Calculated properties

With GGA-PBEsol, we obtain for Na2ZnSiS4 [I-4] (on the lattice of Na2ZnSiSe4) a computed Eg (direct) of 2.645 eV. Calculations on Fe2 Hf1 Mn2 Si4 Zr1 [C222, no. 21] with GGA-PBEsol yield a formation energy of -0.67 eV atom⁻¹. With vdW-DF2, we obtain for Ag2 Ca1 Se2 [P-3m1, no. 164] a bulk modulus B0 of 44 GPa. With GGA-PBEsol, we obtain for ordered Cd0.5Hg0.5Te [Pmn2_1, no. 31] a formation energy of -0.21 eV atom⁻¹.